First-principles data

SrSnSe2 in P4/mmm by DFT-HSE06 -> electronic contribution to the dielectric constant 15.3, index of refraction 3.91, linear birefringence 0.159, normal-incidence reflectivity from ε∞ 0.351, electronic polarisability 22.6 Å³ per formula unit
CaCu4In in F-43m by DFT-r2SCAN -> λe-ph 0.35, percentage of the electron-phonon coupling constant λ from the three lowest branches 27 %, critical temperature for superconductivity 0.00 K, superconducting critical temperature Tc (anisotropic calculation) 0.00 K, electronic heat capacity coefficient renormalised by electron-phonon coupling 9.3 mJ/(K² mol of formula units), electronic density of states N(EF) for both spin directions 0.49 per eV per atom